Calculated properties

compound; space group; method; energy per atom referenced to the P-6m2 structure [meV per atom]; DOS within ~0.2 eV of EF [states/eV per atom]
hexagonal gallium telluride; P63/mmc; rev-vdW-DF2; 0.79; 0.020